{"compound": "Pt3W", "space_group": "Pmmn, #59", "method": "r²SCAN", "ρλ along the worst axis [×10⁻¹⁶ Ω m²]": 41.7}
{"compound": "Sn3Y5Se", "space_group": "P6_3/mcm, #193", "method": "r²SCAN", "mean atoms-in-molecules (AIM) basin volume for Y [Å^3]": 17.7, "mean atoms-in-molecules (AIM) basin volume for Sn [Å^3]": 42.1, "mean atoms-in-molecules (AIM) basin volume for Se [Å^3]": 27.2}
{"compound": "MgZr5Ru4", "space_group": "P4/mmm", "method": "r²SCAN", "remark": "metallic, and in good metals electrons carry most of the heat", "B/G": 1.98, "longitudinal elastic wave velocity (vl) [km/s]": 5.30, "transverse speed of sound [km/s]": 2.91, "average speed of sound [km/s]": 3.25, "Debye temperature θD [K]": 368, "minimum lattice thermal conductivity [W m⁻¹ K⁻¹]": 0.90}
{"compound": "Zr2CrBa3O9", "space_group": "C2/m, #12", "method": "HSE06", "calculated Eg (direct) [eV]": 2.18}
{"compound": "InRu3Zr2", "space_group": "P4/mmm, #123", "method": "r²SCAN", "unscreened plasma frequency [eV]": 4.58, "root mean square (RMS) electron velocity on the Fermi surface [×10⁵ m/s]": 5.80, "product of resistivity and mean free path [×10⁻¹⁶ Ω m²]": 15.1, "smallest intraband plasma frequency [eV]": 4.50, "ωp,max [eV]": 4.62, "resistivity scaling figure of merit ρλ for the best axis [×10⁻¹⁶ Ω m²]": 14.4}
{"compound": "K3Pu2TiS6", "space_group": "C2/m", "method": "r²SCAN", "width of the fully spin-polarized energy window below the VBM [eV]": 1.80, "width of the fully spin-polarized energy window above the CBM [eV]": 0.57}
{"compound": "MnK5H8", "space_group": "Cmmm, #65", "method": "r2SCAN shifted to the HSE06 gap", "static index of refraction (electronic only)": 1.55, "electronic part of the relative permittivity (εel)": 2.39, "n(589 nm)": 1.58, "long-wavelength birefringence": 0.015, "birefringence at 589 nm": 0.017, "photon energy at which the direct absorption coefficient reaches 1 μm⁻¹ [eV]": 4.62}
{"compound": "Sr8ON4", "space_group": "F-43m", "method": "r2SCAN+rVV10", "mean atomic volume [Å³/atom]": 25}